Computed values

| formula | symmetry | case | theory | remark | defect formation energy [eV] |
|---|---|---|---|---|---|
| Al2 Ga1 Pt4 Y1 | R-3m | neutral Al antisite on the Ga site, 32-atom cell, from the pure elements | SevenNet-0 (machine-learned potential) | - | -0.98 |
| Ge1 Si10 Sn3 | Cm | neutral Ge antisite on the Si site (site 2 of 10), 42-atom cell, from the pure elements | r2SCAN meta-GGA | - | -0.07 |
| Ga3 Pd1 Sc2 | P63/mmc | neutral H interstitial, 36-atom cell, from the pure elements | DFT (PBEsol) | - | 0.21 |
| As4 La2 Mn1 Pt3 | P-4m2 | neutral Pt vacancy (4-fold site), 30-atom cell, from the pure elements | DFT (PBEsol) | not the ground state | 1.32 |